4H-SiC [P6_3mc], defect pair of a silicon vacancy and substitutional vanadium on the silicon site, 4H polytype, charge -1, spin 1, on the hexagonal site of Si and the quasi-cubic site of Si, about Cs symmetry, nucleus: Si with 4 C at 1.83 to 1.90 Å, 3.7 Å from the atom with the most spin, mean of 2 alike; PBEsol on HSE06 geometries (remark: the isotropic part lacks core polarization); ²⁹Si isotropic hf coupling (Axx + Ayy + Azz)/3: 9.24 MHz; silicon-29 dipolar hyperfine coupling constant (A∥ − A_iso)/2: 0.05 MHz
Si, defect pair of a substitutional tin atom and a substitutional platinum atom, charge +1, spin 1/2, about Cs symmetry, nucleus: Si with 3 Si at 2.34 to 2.36 Å and 1 Pt at 2.35 Å, with the most spin; PBEsol on HSE06 geometries (remark: the isotropic part lacks core polarization); ²⁹Si isotropic hf coupling (Axx + Ayy + Azz)/3: -40.2 MHz; silicon-29 dipolar hyperfine coupling constant (A∥ − A_iso)/2: -20.4 MHz
β-Si3N4, defect pair of a silicon-on-nitrogen antisite and substitutional hafnium on the silicon site, charge 0, spin 1/2, on the N site with 3 Si at a mean 1.74 Å, about C1 symmetry, nucleus: Si with 4 N at 1.71 to 1.76 Å, 3.49 Å from the atom with the most spin; HSE06 hybrid DFT (remark: the isotropic part lacks core polarization); ²⁹Si isotropic hf coupling (Axx + Ayy + Azz)/3: -10.3 MHz; silicon-29 dipolar hyperfine coupling constant (A∥ − A_iso)/2: -0.30 MHz
low quartz (SiO2), defect pair of substitutional hafnium on the silicon site and substitutional germanium on the silicon site, charge -1, spin 1/2, about C1 symmetry, nucleus: Si with 4 O at 1.59 to 1.63 Å, 3.08 Å from the atom with the most spin; PBEsol on HSE06 geometries (remark: a lower, rearranged state exists; the isotropic part lacks core polarization); ²⁹Si isotropic hf coupling (Axx + Ayy + Azz)/3: -13.6 MHz; silicon-29 dipolar hyperfine coupling constant (A∥ − A_iso)/2: -0.88 MHz
HfSiO4 [I41/amd], F on O's site next to a vacancy of O, charge -2, spin 1/2, about Cs symmetry, nucleus: Si with 2 O at 1.75 Å and 1 Hf at 2.51 Å, 2.51 Å from the atom with the most spin; PBEsol on HSE06 geometries (remark: the isotropic part lacks core polarization); ²⁹Si isotropic hf coupling (Axx + Ayy + Azz)/3: 52.6 MHz; silicon-29 dipolar hyperfine coupling constant (A∥ − A_iso)/2: -17.9 MHz